DFT results

TiTa2Nb3C3 (#146), hafnium-on-titanium substitution (Hf_Ti), 1/4 substitution by r2SCAN → lattice constant a 5.400 Å, lattice constant c 14.91 Å, mean distance from the doped site to its 3 nearest neighbours 2.255 Å, change in volume per atom 0.898 %
MgSc2Au4In (#166) by PET-OMAD-S (machine-learned potential) → shear modulus (Hill average) 34.71 GPa, Young's modulus (Hill average) 93.83 GPa, elastic constant C11 168.5 GPa, elastic constant C12 82.58 GPa, elastic constant C13 68.73 GPa, elastic constant C33 172.7 GPa
Pd5Au (#12), (0 1 0) face, slab thickness = 4.1 Å by r2SCAN (remark: doubtful) → density of states within about 0.2 eV of the Fermi level 2.034 states/eV per atom
KZnP (#194), (11-20) face, slab thickness = 8.1 Å by HSE06 → surface energy 0.5 J/m2
AlPS4 (C2/m), sheet, 3 layers by r²SCAN+D3(BJ) → cleavage energy 0.3 J/m2
ScPtPd2 (#123), neutral palladium-on-scandium antisite (Pd_Sc), supercell of 32 atoms by HSE06 → density of states within about 0.4 eV of the Fermi level 0.545 states/eV per atom
SrPtIn (#198) by HISS → theoretical band gap 0.0 eV
CrPdAu2 (#123) by HSE06 → elastic constant C13 115.8 GPa, elastic constant C33 176.5 GPa, elastic constant C44 63.48 GPa, largest spin moment on one atom 4.047 μB, Poisson's ratio (Hill average) 0.347, longitudinal speed of sound in a polycrystal 3.760 km/s
SrGa2S4 (#97) by HSE06 → formation energy -1.3 eV/atom
Cu8GaAl2 (P-1), (100) surface, 7.1 Å film by HSE06 → work function 4.3 eV
La4PtPd3 (#25) by HSEsol → density of states within about 0.4 eV of the Fermi level 0.643 states/eV per atom
La2Sc (#155) by LDA → density of states within about 0.2 eV of the Fermi level 1.562 states/eV per atom
Ti2NbAl5 (#139) by PBEsol → density of states within about 0.4 eV of the Fermi level 0.604 states/eV per atom
TaNbAgS4 (#156), 2D slab, 1L nanosheet by r²SCAN+D3(BJ)-ATM (remark: doubtful) → work function 6.0 eV
SrAuBi (#186), (11-20) face, slab thickness = 7.2 Å by r2SCAN → electron affinity 3.6 eV
VMoPt14 (#123), neutral hydrogen interstitial defect (H_i), supercell of 32 atoms by r2SCAN → density of states within about 0.4 eV of the Fermi level 0.906 states/eV per atom, spin polarisation near the Fermi level 13.90 %, net spin moment of the cell 2.026 μB, largest spin moment on one atom 1.396 μB
MgAg3 (#194), (0001) face, slab thickness = 9.5 Å by PET-OMat-S (machine-learned potential) → surface energy 0.8 J/m2
GaAl4B3P8 (#8), neutral vacancy on the phosphorus sublattice (V_P) (site 1 of 6), supercell of 32 atoms by LDA → theoretical gap between filled and empty levels 0.000 eV
InSb3SeTe5 (#160), neutral selenium-on-antimony antisite (Se_Sb) (site 3 of 3), supercell of 40 atoms by r²SCAN+D3(BJ) (remark: doubtful) → density of states within about 0.4 eV of the Fermi level 0.184 states/eV per atom
PbS (#194), (11-20) face, slab thickness = 8.1 Å by HSEsol → electron affinity 3.5 eV; vs expt.: PbS (Fm-3m): electron affinity 4.6 eV (300 K)
Sr2Ru3O8 (#12), (1 1 0) face, slab thickness = 5.4 Å by PBEsol (remark: doubtful) → work function 3.6 eV
BeCdHgTe3 (Cm) by WC (remark: doubtful: it includes the strain energy of another functional's geometry) → formation energy -0.3 eV/atom
Sc5P4Se (#87) by PBEsol → volume 18 Å³/atom
2H-ScCuO2 (#194), gadolinium-on-scandium substitution (Gd_Sc), 1/8 substitution by HSE06 → substitution energy 1.1 eV
CrP2 (#12), (1 0 0) face, slab thickness = 7.1 Å by r2SCAN → mean distance to the nearest neighbour 2.307 Å, distance between the film's outermost nuclei 5.316 Å, shortest distance between two atoms 2.262 Å
RuAl2 (#139), tantalum-on-ruthenium substitution (Ta_Ru), 1/9 substitution by r2SCAN → substitution energy 3.2 eV
ordered W0.75Mo0.25SeTe (#187), neutral selenium-on-molybdenum antisite (Se_Mo), 48 atoms per supercell, pure elements as reference by rVV10 → formation energy 4.0 eV
VCr2Mn3 (#123), molybdenum-on-chromium substitution (Mo_Cr), 1/8 substitution by MACE-MPA-0 (machine-learned potential) → substitution energy 0.3 eV
In4Al3Sb7 (Cm) by M05 → theoretical widest gap near the Fermi level 1.816 eV, theoretical gap between filled and empty levels 1.816 eV
PdSn (#194), (11-20) face, slab thickness = 6.1 Å by r2SCAN → density of states within about 0.2 eV of the Fermi level 0.448 states/eV per atom
AuInSn (#216), (1 1 0) face, slab thickness = 11.7 Å by HSEsol+SOC (remark: doubtful: it includes the strain energy of another functional's geometry) → surface energy 0.7 J/m2
MgPt2In (#123), lead-on-indium substitution (Pb_In), 1/8 substitution by r²SCAN+SOC → substitution energy 1.5 eV